DFT results

1. MnCoAs in F-43m, double counting: fixed, kelvin: 600: PBEsol+DMFT at 600 K with a fixed double counting minimum of the magnetic-ion character at the VBM and at the CBM (DMFT, 0 if gapless or if the gap is set by a wide band) 0.0 %
2. CsCo2Bi2 in I4/mmm, double counting: fixed, kelvin: 600: PBEsol+DMFT at 600 K with a fixed double counting minimum of the magnetic-ion character at the VBM and at the CBM (DMFT, 0 if gapless or if the gap is set by a wide band) 0.0 %
3. Co2HfSi in Fm-3m, double counting: fixed, kelvin: 600: PBEsol+DMFT at 600 K with a fixed double counting minimum of the magnetic-ion character at the VBM and at the CBM (DMFT, 0 if gapless or if the gap is set by a wide band) 0.0 %
4. RbCrCl3 in P4/mbm, u: 3.9, double counting: following, kelvin: 600: PBEsol+DMFT at 600 K with U = 3.9 eV minimum of the magnetic-ion character at the VBM and at the CBM (DMFT, 0 if gapless or if the gap is set by a wide band) 78 %
5. normal spinel manganese gallate: PBEsol+DMFT at 600 K minimum of the magnetic-ion character at the VBM and at the CBM (DMFT, 0 if gapless or if the gap is set by a wide band) 0.0 %, mean long-time local moment on manganese in dynamical mean-field theory 4.8 μ_B
6. FeVWO7 in R3, double counting: following, kelvin: 600: PBEsol+DMFT at 600 K minimum of the magnetic-ion character at the VBM and at the CBM (DMFT, 0 if gapless or if the gap is set by a wide band) 1 %
7. MnF3 in R-3, u: 5.5, double counting: following, kelvin: 600: PBEsol+DMFT at 600 K with U = 5.5 eV minimum of the magnetic-ion character at the VBM and at the CBM (DMFT, 0 if gapless or if the gap is set by a wide band) 50 %
8. VO (vanadium monoxide) in Amm2, double counting: following, kelvin: 600: PBEsol+DMFT at 600 K minimum of the magnetic-ion character at the VBM and at the CBM (DMFT, 0 if gapless or if the gap is set by a wide band) 92 %
9. Fe3Ir3Ga2 in P-4m2, u: 6.0, double counting: fixed, kelvin: 600: PBEsol+DMFT at 600 K with U = 6 eV and a fixed double counting minimum of the magnetic-ion character at the VBM and at the CBM (DMFT, 0 if gapless or if the gap is set by a wide band) 0.0 %
10. SrVHO2 in P4/mmm, u: 6.5, double counting: following, kelvin: 600: PBEsol+DMFT at 600 K with U = 6.5 eV minimum of the magnetic-ion character at the VBM and at the CBM (DMFT, 0 if gapless or if the gap is set by a wide band) 0.0 %
11. CsV4Sb12 in Im-3, double counting: fixed, kelvin: 600: PBEsol+DMFT at 600 K with a fixed double counting minimum of the magnetic-ion character at the VBM and at the CBM (DMFT, 0 if gapless or if the gap is set by a wide band) 0.0 %
12. Zr8Fe4B in Fd-3m, u: 6.9, double counting: fixed, kelvin: 600: PBEsol+DMFT at 600 K with U = 6.9 eV and a fixed double counting minimum of the magnetic-ion character at the VBM and at the CBM (DMFT, 0 if gapless or if the gap is set by a wide band) 0.0 %